First-principles data

Task: estimate the RPBE//rev-vdW-DF2 result for the reaction HCO* → CH* + O* on Ru(0001) (remark: not checked against measurements).
Answer: surface reaction energy ΔE, each adsorbate in its own cell -1.19 eV

Task: estimate the CCSD(T)//ωB97X-D3(BJ) result for the gas-phase dissociative electron attachment e⁻ + SiH3(OCH2CF3) → SiH3 + OCH2CF3⁻ (remark: not checked against measurements).
Answer: thermodynamic energy threshold E_thr at 0 K 2.28 eV

Q: What does CCSD(T)//ωB97X-D3(BJ) give for ion-pair production in the gas phase (e + MoCl3(NH2) → MoCl2(NH2)⁺ + Cl⁻ + e) (remark: not checked against measurements)?
A: The thermodynamic energy threshold E_thr at 0 K is 8.07 eV.

Q: What does HSE06 ΔSCF give for an O atom (bonded to 2 Si at 1.63 to 1.65 Å with an angle of 153°; 3.2 Å from the defect's centre; 0.9 Å into the amorphous SiO2 from the interface) at an N dangling bond (backed by two Si) with Se in place of the N (charge 0; 2.1 Å into the amorphous SiO2 from the interface) in a stack of SiO2/Si(001) system with nitrogen incorporation (remark: atoms' shifts narrowly missed their lab check; one small model of the interface)?
A: The O 1s core-electron binding energy shift (ΔCEBE), zeroed at the interior average of the amorphous SiO2 film without the defect is -0.69 eV.